Simulation summary

## orthorhombic SnAs₄O₁₂ (010) surface [Pbcn]
r²SCAN results
remark: perhaps lowered by a distortion
surface energy: 0.69 J/m²

## NiAs-type magnesium telluride (20-23) surface
r²SCAN results
surface energy: 0.43 J/m²

## monoclinic Hf₄BN₃ (101) surface [C2/m]
r²SCAN results
surface energy: 1.69 J/m²

## double perovskite Sr₂NiUO₆ (11-3) surface
r2SCAN+U results
surface energy: 1.07 J/m²

## PbPo [Fm-3m], (100) surface
r2SCAN+rVV10 results
surface energy: 0.33 J/m²

## BiRhTe [P213], (100) surface
r2SCAN+rVV10 results
surface energy: 0.98 J/m²

## Ba4BiSbO [I4mm], (107) surface
r2SCAN+rVV10 results
surface energy: 0.65 J/m²

## SrCu2Si2 [I4/mmm], (103) surface
PBEsol results
surface energy: 1.09 J/m²